Computed values

compound, symmetry, system, theory, remark, isotropic ⁶⁹Ga hyperfine coupling a [MHz], axial ⁶⁹Ga hyperfine coupling b (A∥ = a + 2b) [MHz]
wurtzite GaN, P63mc, "F on N's site next to Fe on Ga's site, charge +2, spin 5/2, about Cs symmetry, nucleus: Ga with 4 N at 1.93 to 1.97 Å, 3.1 Å from the atom with the most spin, mean of 2 alike", DD-PBE0 on HSE06 geometries, the isotropic part lacks core polarization, 4.97, 1.22
zinc-blende GaP, F-43m, "nearest-neighbor Te_{P}–Si_{Ga} pair, charge +1, spin 1/2, about C3v symmetry, nucleus: Ga with 4 P at 2.36 to 2.37 Å, 7.74 Å from the atom with the most spin, mean of 6 alike", r²SCAN on HSE06 geometries, "this charge is never the stable one; rough, as it's sensitive to the k-mesh; the isotropic part lacks core polarization; in a test radical the isotropic part was over 25% off the all-electron value", 16.1, 0.61
c-Si, -, "nearest-neighbor Mn_{i}–Ga_{Si} pair, charge 0, spin 2, about Cs symmetry, nucleus: Ga with 4 Si at 2.34 to 2.47 Å and 1 Mn at 2.49 Å, part of the defect, 2.49 Å from the atom with the most spin", DD-PBE0 on HSE06 geometries, the isotropic part lacks core polarization, -18.0, -3.42
4H-SiC, -, "nearest-neighbor O_{C}–Ga_{Si} pair, 4H polytype, charge 0, spin 1/2, on the hexagonal site of Si and the quasi-cubic site of C, about C1 symmetry, nucleus: Ga with 3 C at 1.96 Å and 1 O at 2.15 Å, part of the defect, 3.37 Å from the atom with the most spin", DD-PBE0 on HSE06 geometries, the isotropic part lacks core polarization, 28.8, 10.1
cubic GaAs, -, "nearest-neighbor Si_{As}–Ga_{As} pair, charge +1, spin 1, about Cs symmetry, nucleus: Ga with 3 As at 2.43 to 2.46 Å and 1 Ga at 2.58 Å, 2.58 Å from the atom with the most spin", r²SCAN on HSE06 geometries, the ground state is unsure; the isotropic part lacks core polarization; in a test radical the isotropic part was over 25% off the all-electron value, 40.8, 21.6
monoclinic Ga2O3, -, "nearest-neighbor Li_{Ga}–F_{O} pair, charge +1, spin 1, on the Ga site with 4 O at a mean 1.84 Å and the O site with 3 Ga at a mean 1.91 Å, about Cs symmetry, nucleus: Ga with 4 O at 1.83 to 1.86 Å, 3.31 Å from the atom with the most spin, mean of 2 alike", DD-PBE0 on HSE06 geometries, the isotropic part lacks core polarization, -8.49, 0.26
ZnGaInO4, P2/m, "nearest-neighbor V_{In}–N_{O} pair, Ga and Zn ordered in rows, charge +1, spin 1/2, on the In site with 6 O at a mean 2.19 Å and the O site with 1 Ga and 3 In at a mean 2.15 Å, about C1 symmetry, nucleus: Ga with 5 O at 1.86 to 2.11 Å, 2.95 Å from the atom with the most spin", r²SCAN on HSE06 geometries, the isotropic part lacks core polarization; in a test radical the isotropic part was over 25% off the all-electron value, 29.0, 1.81